* cubic SnAuAg2 (space group F-43m): r²SCAN DOS within ~0.2 eV of EF 0.227 states/eV per atom, average Fermi velocity 10.86 10⁵ m/s
* PbSnP2 (space group R3m), +4.5% biaxial strain in the (0001) plane: LDA cell volume per atom 31 Å³ per atom
* Sn2Zr2SSe7, 2D sheet, uniaxially strained in-plane by -1.2%, normal to a shortest lattice vector: PBEsol unit-cell parameter a 7.437 Å, cell parameter along the b axis 13.14 Å, nearest-neighbor distance averaged over all atoms 2.634 Å, height difference Δz between the highest and lowest atoms 3.271 Å, min. S–1NN distance 2.510 Å, maximum first-shell bond length around sulfur 2.601 Å
* rhombohedral ZnMg4O5 (space group R-3m): PBE c13 67.93 GPa, c33 321.6 GPa, c44 81.04 GPa, isotropic Poisson ratio (VRH) 0.237, longitudinal wave velocity of the polycrystalline aggregate 8.247 km/s, polycrystalline shear wave velocity 4.843 km/s
* monoclinic MnCdSe2 (space group Cm), uniaxial strain ∥ [001]: +1.5%: LDA calculated bandgap 0.6 eV
* RbSbO2 (space group C2/c): PBEsol cell volume per atom 21 Å³ per atom
* orthorhombic ReVTa (space group Imma), uniaxial strain ∥ [001]: +1%: PET-MAD-S 1.6 (machine-learned potential) cell volume per atom 16 Å³ per atom
* trigonal TiWSe2Te2 (space group P3m1): rev-vdW-DF2 cell volume per atom 24 Å³ per atom